Calculated properties

[HSE06] trigonal In2 Ni1 Pd1 Pt2 Y2 (P3m1), (2,2) superlattice: density of electronic states g(E) within roughly 0.4 eV on either side of the Fermi level = 0.455 states/eV per atom
[r²SCAN] monoclinic Al3 Hf1 Zr1 (Cc), (2,2) superlattice: density of electronic states g(E) within roughly 0.4 eV on either side of the Fermi level = 0.502 states/eV per atom
[mTASK] tetragonal Ca1 Si4 U1 (I-4m2), (1,1) superlattice: density of electronic states g(E) within roughly 0.4 eV on either side of the Fermi level = 0.715 states/eV per atom, DOS spin polarization near E_F = 42.13 %, largest single-site spin moment (m_max) = 2.427 μ_B
[PBEsol] TaMoN (P4/nmm): density of electronic states g(E) within roughly 0.4 eV on either side of the Fermi level = 0.281 states/eV per atom
[rev-vdW-DF2] TiAl2 (Cmmm): density of electronic states g(E) within roughly 0.4 eV on either side of the Fermi level = 0.474 states/eV per atom
[HSE06+D3(BJ)] trigonal ordered Ta0.5Nb0.5S2 (P-3m1), (4,4) superlattice: density of electronic states g(E) within roughly 0.4 eV on either side of the Fermi level = 0.561 states/eV per atom
[PBEsol] tetragonal Ni1 Pt1 Ti4 (P4/mmm), (1,1) superlattice: density of electronic states g(E) within roughly 0.4 eV on either side of the Fermi level = 0.814 states/eV per atom, VRH shear modulus G = 68.79 GPa, VRH Young's modulus = 181.1 GPa, polycrystalline Poisson's ratio ν (Hill average) = 0.316, longitudinal acoustic velocity (polycrystalline average) = 5.553 km/s, transverse elastic wave velocity in the polycrystal = 2.880 km/s
[PBEsol] Ti4PdCu (Cmmm): density of electronic states g(E) within roughly 0.4 eV on either side of the Fermi level = 0.743 states/eV per atom
[r²SCAN] tetragonal Cr1 Ni3 (P4/mmm): density of electronic states g(E) within roughly 0.4 eV on either side of the Fermi level = 1.414 states/eV per atom
[WC] tetragonal C1 La1 Nb1 Si2 V1 (P4/mmm), (1,1) superlattice: density of electronic states g(E) within roughly 0.4 eV on either side of the Fermi level = 0.619 states/eV per atom
[r2SCAN+D3(BJ)] 2H-niobium disulphide: density of electronic states g(E) within roughly 0.4 eV on either side of the Fermi level = 0.689 states/eV per atom
[r²SCAN] orthorhombic As1 Ca1 Eu1 Mg1 P1 (Cmc21): density of electronic states g(E) within roughly 0.4 eV on either side of the Fermi level = 1.433 states/eV per atom, DOS spin polarization near E_F = 99.17 %, largest single-site spin moment (m_max) = 6.535 μ_B
[r²SCAN] cubic Pb1 Pd6 Sn1 (Fm-3m), (1,1) superlattice (remark: doubtful: the k-mesh, or the interpolation on it, may be too coarse): density of electronic states g(E) within roughly 0.4 eV on either side of the Fermi level = 0.411 states/eV per atom
[r2SCAN+SOC] tetragonal ditantalum silicide (Ta2Si) (I4/mcm): density of electronic states g(E) within roughly 0.4 eV on either side of the Fermi level = 0.484 states/eV per atom
[LDA] tetragonal Cu3 Mn1 Ni2 Pd2 (P4mm), (1,1) superlattice: density of electronic states g(E) within roughly 0.4 eV on either side of the Fermi level = 0.876 states/eV per atom, DOS spin polarization near E_F = 17.19 %, largest single-site spin moment (m_max) = 2.884 μ_B
[PBEsol] tetragonal ordered InSb0.5As0.5 (P4/mmm), (3,3) superlattice: density of electronic states g(E) within roughly 0.4 eV on either side of the Fermi level = 0.512 states/eV per atom